Simulation summary

r²SCAN gives the recoil ejection of AlCl from the surface of initially clean Al(111) with 4.8 Cl atoms added per nm² (kick along the outward normal to the group fragment of 1 Al and 1 Cl as a whole, which has 3 Al-Cl bonds to the surface and whose Al lies 2.08 Å below the highest atom, 0.83 nm² cell at 0 K) a mean Al–Cl anchoring bond length, pre-kick of 2.18 Å, a r(Al–Cl) within the group, before the kick of 2.08 Å, a group Bader charge q_Bader before recoil of 1.59 e, an atoms-in-molecules (AIM) charge on the kicked Al before the impulse of 2.38 e and a mean Bader charge on the bonded Cl neighbors before the kick of -0.84 e.